Compound, Symmetry, Case, Theory, Result
Pb3Ta2Se3, P-6m2, no spin, DFT (r2SCAN), density 10.28 g/cm3; cohesive energy 4.50 eV/atom; Fermi-level density of states 0.45 per eV per atom
MnF4 (manganese(IV) fluoride), C2, -, r2SCAN+U, density 3.84 g/cm3; energy above the convex hull of competing phases 8 meV atom⁻¹